Simulation summary

We ran DFT-r2SCAN on Ca2GaTaO6 (P2_1/c) and found that its Ca rms displacement from equilibrium along a, ⟨u_a²⟩^(1/2), at 298 K is 0.080 Å, its RMS atomic displacement (Ca, b axis, 298 K) is 0.081 Å, its √⟨u_c²⟩ of Ca at 298 K is 0.082 Å, its Ga rms displacement from equilibrium along a, ⟨u_a²⟩^(1/2), at 298 K is 0.060 Å, its RMS atomic displacement (Ga, b axis, 298 K) is 0.059 Å and its √⟨u_c²⟩ of Ga at 298 K is 0.058 Å.
We ran r2SCAN+rVV10 on Sr3Te2Se (Immm) and found that its Sr rms displacement from equilibrium along a, ⟨u_a²⟩^(1/2), at 298 K is 0.104 Å, its RMS atomic displacement (Sr, b axis, 298 K) is 0.109 Å, its √⟨u_c²⟩ of Sr at 298 K is 0.105 Å, its Te rms displacement from equilibrium along a, ⟨u_a²⟩^(1/2), at 298 K is 0.102 Å, its RMS atomic displacement (Te, b axis, 298 K) is 0.099 Å and its √⟨u_c²⟩ of Te at 298 K is 0.101 Å.